Calculated properties

With RPBE, we obtain for the (10-110) surface of Dy5S4 [R-3m] an adsorption energy of atomic nitrogen at the GGA-RPBE level of -2.64 eV.

With DFT-r2SCAN, we obtain for In₃CuNd₂ [P3m1] a mass per unit volume of 7.59 g/cm³, a decomposition energy (negative if stable) of 7 meV atom⁻¹ and a density of states at the Fermi level of 0.14 per eV per atom.